Computed values

crystal  space group  case  experiment  theory  remark  E_vac − E_CBM [eV]
Bi2O2Se  I4/mmm  (101) surface, 3.7 Å film  -  DFT (r2SCAN)  -  3.3
In2GaAlN4  P3m1  (11-20) surface, 6.7 Å film  -  r2SCAN+D3(BJ)  -  4.4
ordered Mg₀.₅Cd₀.₂₅Zn₀.₂₅O  P3m1  (112̄0) facet, 6.7-Å-thick slab  -  PBEsol+D3  -  3.9
ilmenite-type NbLiO₃  -  (101̄1) facet, 17.3-Å-thick slab  NbLiO3 (R3c): electron affinity = 1.5 eV  vdW-DF2  -  4.1
Y2O3  -  (0001) film, about 10 Å thick, with Ga for the outermost Y  -  RPBE  -  2.2
B1 BaS  -  (110) facet, 11.2-Å-thick slab  BaS (cubic, Fm-3m): electron affinity = 0.84 eV (800 K)  DFT (PBEsol)  -  2.2
Ag₂Se  Cmcm  (100) facet, 4.5-Å-thick slab  -  LAK  -  3.5
B3 ZnO  -  (110) facet, 8.1-Å-thick slab  ZnO (P63mc): electron affinity = 4.17 eV (from conduction band minimum versus vacuum)  DFT (LDA)  -  5.1
Sn₂CSi  P3m1  (112̄0) facet, 7.8-Å-thick slab  -  DFT (PBE)  -  4.2
rhombohedral Bi2Se3  R-3m  sheet, 2 layers  -  PBEsol+D3(BJ)  -  5.1
SnO₂  I4/m  (100) facet, 16.0-Å-thick slab  SnO2 (phase not stated): electron affinity = 4.3 eV (conduction band minimum relative to vacuum)  PBEsol+D3(BJ)  -  6.3
beta-GaSe  P6₃/mmc  sheet, 3L  GaSe (phase not stated): electron affinity = 3.35 eV  r2SCAN+D4  -  3.8
SiP2  Pbam  sheet, 2 layers  -  PBE+D3(BJ)  -  4.2
Hf2N2O  C2/c  (001) surface, 9.6 Å film  -  LAK  -  2.1
HfSSe  P3m1  sheet, 2L  -  DFT (LDA)  doubtful  5.5
BiSbSeS₂  -  sheet  -  DFT (LDA)  -  5.5